Calculated properties

When ordered In<sub>0.5</sub>Ga<sub>0.5</sub>F<sub>3</sub> (R-3) is calculated with r2SCAN+U, the V/N is 13.0 Å^3/atom.